Simulation summary

formula & space group & case & functional & remark & result & expt. \\
\hline
TiHf2Mg3N6 & C2/m & - & DFT (PBEsol) & doubtful & mean electron effective mass 0.40 electron masses & - \\
CuBi2O4 & I4/mmm & (100) facet, 5.9 Å thick & PBEsol+DMFT & - & calculated band gap 0.00 eV & CuBi2O4 (P4/ncc): band gap = 1.8 eV (p-type) \\